Calculated properties

Compound & System & Functional & Remark & ΔΔE_TS (covered − clean, each vs. gas phase) [eV] \\
\hline
reaction Ir(acac)3* → Ir(acac)2* + acac* on Ir(111) precovered with 3.1 C2H5 per nm² & 1.61 nm² cell, acac: acetylacetonate & RPBE//rev-vdW-DF2 & the clean surface was searched harder than the layer; DFT didn't follow the whole path; the clean surface's value is doubtful & 2.33 \\
step Mo((CH3)3CN)2(N(CH3)2)2* ⟶ Mo(CH3C(CH2)(CH3)N)((CH3)3CN)(N(CH3)2)2* + H* over Mo(110) bearing 9.1 × 10¹⁴ CO cm⁻² & slab cell with a surface area of 1.75 nm² & optB88-vdW//rev-vdW-DF2 & the same calculation in rev-vdW-DF2 missed its lab check on clean surfaces' barriers; the barrier may be far too high, as the path may not begin at the reactant's lowest pose; it binds differently on the clean surface & 4.06 \\
reaction Rh(acac)(cod)* → Rh(CH3C(O)CHC(CH2)O)(cod)* + H* on Rh(111) precovered with 4.5 C2H5 per nm² & 1.57 nm² cell, acac: acetylacetonate, cod: 1,5-cyclooctadiene & rev-vdW-DF2 & this method missed its lab check on clean surfaces' barriers; it binds differently on the clean surface & 2.43 \\